First-principles data

crystal; space group; method; result
Al6N5As; P3m1, trigonal; PBEsol; "density 3.465 g/cm³; mean distance to the nearest neighbour 1.937 Å; lattice constant a 3.073 Å; lattice constant c 17.99 Å; mean distance from the As site to its 4 nearest neighbours 2.940 Å"
In2NAs; P-4m2, tetragonal; PBE; "density 6.025 g/cm³; mean distance to the nearest neighbour 2.354 Å; lattice constant a 3.955 Å; lattice constant c 5.614 Å; mean distance from the N site to its 4 nearest neighbours 2.273 Å"